Simulation summary

clean (100) surface of copper, surface Cu atom (bonded to 8 Cu, and to S of the adsorbate; 0.1 Å above the adsorbate-free surface's top heavy atom; one of 2 alike) beside intact adsorbed EtSH, adsorbate coverage of 0.99 per nm²; r2SCAN+rVV10; lower end of the Cu–Cu bond-length range 2.47 angstrom; largest bond length d(Cu–Cu) 2.68 angstrom; bond length between surface Cu and adsorbate S 2.30 angstrom